Computed values

| compound | case | theory | remark | result |
|---|---|---|---|---|
| gaseous SiH2BrI | name: bromoiodosilane | PBE0-D3(BJ)//ωB97X-D3(BJ) | - | vertical ionization energy 9.76 eV; first adiabatic ionization energy 9.55 eV |
| gaseous Zn(OH) | name: hydroxozinc | ωB97M-V//ωB97X-D3(BJ) | not checked against measurements | vertical ionization energy 8.70 eV; first adiabatic ionization energy 8.64 eV; vertical electron affinity EA_v 1.45 eV; adiabatic electron affinity (EA_a) 1.56 eV; first VDE of the corresponding monoanion 1.68 eV |
| gaseous Co(SiCl3)(CO) | name: carbonyl(trichlorosilyl)cobalt | PBE0-D3(BJ)//ωB97X-D3(BJ) | not checked against measurements | vertical ionization energy 9.03 eV; first adiabatic ionization energy (cation relaxes to a rearranged structure) 7.57 eV; vertical electron affinity EA_v 1.61 eV; adiabatic electron affinity (EA_a) 2.07 eV; first VDE of the corresponding monoanion 2.37 eV |
| gaseous InF(NH2) | name: amidofluoroindium | r2SCAN-D4//ωB97X-D3(BJ) | not checked against measurements | vertical ionization energy 8.83 eV; first adiabatic ionization energy 7.85 eV; vertical electron affinity EA_v 1.86 eV; adiabatic electron affinity (EA_a) 2.26 eV; first VDE of the corresponding monoanion 2.51 eV |
| gaseous Ru(NH2) | name: amidoruthenium | ωB97M-V//ωB97X-D3(BJ) | not checked against measurements | vertical ionization energy 7.29 eV; first adiabatic ionization energy 7.30 eV |
| gaseous GePhCl3 | name: trichloro(phenyl)germane | PBE0-D3(BJ)//ωB97X-D3(BJ) | not checked against measurements | vertical ionization energy 9.67 eV; first adiabatic ionization energy 9.38 eV; adiabatic electron affinity (EA_a) 1.37 eV; first VDE of the corresponding monoanion 3.11 eV |
| gaseous SiCl2(NCMe) | name: (acetonitrile)dichlorosilicon | PBE0-D3(BJ)//ωB97X-D3(BJ) | not checked against measurements | vertical ionization energy 8.14 eV; first adiabatic ionization energy 7.23 eV; adiabatic electron affinity (anion is a weakly bound complex of fragments) 1.33 eV; vertical detachment energy of the anion (weakly bound fragments) 2.05 eV |
| gaseous ScEtCl2 | name: dichloro(ethyl)scandium | r2SCAN-D4//ωB97X-D3(BJ) | not checked against measurements | vertical ionization energy 9.07 eV; first adiabatic ionization energy 8.22 eV; vertical electron affinity EA_v 0.75 eV; EA_ad (rearranged anion structure) 1.16 eV; vertical detachment energy of the isomerized anion 1.58 eV |
| gaseous AgH | name: silver monohydride | ωB97M-V//ωB97X-D3(BJ) | not checked against measurements | vertical ionization energy 9.25 eV; first adiabatic ionization energy 9.20 eV; vertical electron affinity EA_v 0.40 eV; adiabatic electron affinity (EA_a) 0.46 eV; first VDE of the corresponding monoanion 0.47 eV |
| gaseous Mo(NtBu)2(OH)2 | name: bis(tert-butylimido)dihydroxomolybdenum | r2SCAN-D4//ωB97X-D3(BJ) | not checked against measurements | vertical ionization energy 8.09 eV; first adiabatic ionization energy 7.31 eV; adiabatic electron affinity (EA_a) 0.66 eV; first VDE of the corresponding monoanion 1.66 eV |
| gaseous VCp | name: (cyclopentadienyl)vanadium | r2SCAN-D4//ωB97X-D3(BJ) | - | vertical ionization energy 5.74 eV; first adiabatic ionization energy 5.68 eV |
| gaseous LaCp | name: (cyclopentadienyl)lanthanum | ωB97M-V//ωB97X-D3(BJ) | not checked against measurements; a ground state's spin is unsure; spin-contaminated; not a one-electron transition, so may not be a spectrum's first strong band | vertical ionization energy 4.83 eV |
| gaseous BiF4 | name: bismuth tetrafluoride | r2SCAN-D4//ωB97X-D3(BJ) | not checked against measurements | vertical ionization energy 11.57 eV; first adiabatic ionization energy 11.37 eV; vertical electron affinity EA_v 4.26 eV; adiabatic electron affinity (EA_a) 5.05 eV; first VDE of the corresponding monoanion 5.39 eV |
| gaseous GeH3(SiH3) | name: (silyl)germane | B2GP-PLYP-D3(BJ)//ωB97X-D3(BJ) | - | vertical ionization energy 10.43 eV |
| gaseous VMe | name: methylvanadium | B2GP-PLYP-D3(BJ)//ωB97X-D3(BJ) | not checked against measurements | vertical ionization energy 6.71 eV; vertical electron affinity EA_v 0.58 eV; adiabatic electron affinity (EA_a) 0.61 eV; first VDE of the corresponding monoanion 0.62 eV |
| gaseous WF3Cl | name: chlorotrifluorotungsten | ωB97M-V//ωB97X-D3(BJ) | not checked against measurements; a ground state's spin is unsure | vertical ionization energy 9.55 eV; first adiabatic ionization energy 8.63 eV; vertical electron affinity EA_v 1.74 eV; adiabatic electron affinity (EA_a) 2.38 eV |
| gaseous BF(OH2) | name: aquafluoroboron | r2SCAN-D4//ωB97X-D3(BJ) | not checked against measurements; the neutral has a lower form | vertical ionization energy 9.97 eV; first adiabatic ionization energy 7.58 eV; adiabatic electron affinity (anion is a weakly bound complex of fragments) 2.75 eV |
| gaseous Si(O)MeF | name: fluoro(methyl)oxosilicon | B2GP-PLYP-D3(BJ)//ωB97X-D3(BJ) | not checked against measurements | vertical ionization energy 11.07 eV; first adiabatic ionization energy 10.51 eV; adiabatic electron affinity (EA_a) 0.73 eV; first VDE of the corresponding monoanion 1.77 eV |
| gaseous GeOCl | name: chlorooxogermanium | B2GP-PLYP-D3(BJ)//ωB97X-D3(BJ) | not checked against measurements | vertical ionization energy 10.57 eV; first adiabatic ionization energy 9.15 eV; vertical electron affinity EA_v 3.28 eV; adiabatic electron affinity (EA_a) 3.71 eV; first VDE of the corresponding monoanion 4.12 eV |
| gaseous CuCl2 | name: copper dichloride | CCSD(T)//ωB97X-D3(BJ) | - | vertical ionization energy 11.08 eV |
| gaseous SeHCl | name: chlorohydridoselenium | B2GP-PLYP-D3(BJ)//ωB97X-D3(BJ) | not checked against measurements | vertical ionization energy 9.48 eV; first adiabatic ionization energy 9.41 eV; vertical electron affinity EA_v 0.34 eV; first VDE of the corresponding monoanion 3.03 eV |
| gaseous PtH2 | name: platinum dihydride | CCSD(T)//ωB97X-D3(BJ) | not checked against measurements | vertical ionization energy 9.22 eV; first adiabatic ionization energy 9.22 eV; vertical electron affinity EA_v 0.47 eV; adiabatic electron affinity (EA_a) 0.84 eV; first VDE of the corresponding monoanion 1.86 eV |
| gaseous AsCl2(SH) | name: dichloro(sulfanyl)arsine | CCSD(T)//ωB97X-D3(BJ) | not checked against measurements | vertical ionization energy 10.06 eV; first adiabatic ionization energy 9.72 eV; adiabatic electron affinity (EA_a) 1.81 eV; first VDE of the corresponding monoanion 3.37 eV |
| gaseous Rh(OMe)2 | name: dimethoxorhodium | PBE0-D3(BJ)//ωB97X-D3(BJ) | not checked against measurements | vertical ionization energy 8.42 eV; first adiabatic ionization energy (cation relaxes to a rearranged structure) 7.22 eV; vertical electron affinity EA_v 0.85 eV; EA_ad (rearranged anion structure) 1.64 eV; vertical detachment energy of the isomerized anion 2.04 eV |
| gaseous GaCl3(NCMe) | name: (acetonitrile)trichlorogallium | r2SCAN-D4//ωB97X-D3(BJ) | not checked against measurements | vertical ionization energy 9.91 eV; first adiabatic ionization energy 9.63 eV; adiabatic electron affinity (anion is a weakly bound complex of fragments) 1.60 eV; vertical detachment energy of the anion (weakly bound fragments) 3.79 eV |
| gaseous SiHFI | name: fluoroiodosilyl radical | CCSD(T)//ωB97X-D3(BJ) | not checked against measurements | vertical ionization energy 8.66 eV; vertical electron affinity EA_v 1.53 eV; adiabatic electron affinity (EA_a) 2.38 eV; first VDE of the corresponding monoanion 2.99 eV |
| gaseous SiMe2(SiMe3) | name: dimethyl(trimethylsilyl)silicon | CCSD(T)//ωB97X-D3(BJ) | not checked against measurements | vertical ionization energy 6.93 eV; first adiabatic ionization energy 6.14 eV; vertical electron affinity EA_v 0.56 eV; adiabatic electron affinity (EA_a) 1.19 eV; first VDE of the corresponding monoanion 1.74 eV |
| gaseous AlMe(NMe2) | name: (dimethylamido)(methyl)aluminium | B2GP-PLYP-D3(BJ)//ωB97X-D3(BJ) | not checked against measurements | vertical ionization energy 7.10 eV; first adiabatic ionization energy 6.20 eV; vertical electron affinity EA_v 0.58 eV; adiabatic electron affinity (EA_a) 0.91 eV; first VDE of the corresponding monoanion 1.16 eV |
| gaseous TaCl2(OEt) | name: dichloro(ethoxo)tantalum | B2GP-PLYP-D3(BJ)//ωB97X-D3(BJ) | not checked against measurements | vertical ionization energy 6.80 eV; first adiabatic ionization energy 6.69 eV; vertical electron affinity EA_v 0.55 eV; adiabatic electron affinity (EA_a) 0.77 eV; first VDE of the corresponding monoanion 1.12 eV |
| gaseous GeClI3 | name: chlorotriiodogermane | B2GP-PLYP-D3(BJ)//ωB97X-D3(BJ) | - | vertical ionization energy 9.60 eV |
| gaseous GaHMeCl | name: chlorohydrido(methyl)gallium | r2SCAN-D4//ωB97X-D3(BJ) | this method's mean absolute error is over its lab check's limit | vertical ionization energy 10.07 eV |
| gaseous C7F8 | name: octafluorotoluene | r2SCAN-D4//ωB97X-D3(BJ) | this method's mean absolute error is over its lab check's limit | vertical ionization energy 9.77 eV; adiabatic electron affinity (EA_a) 0.94 eV |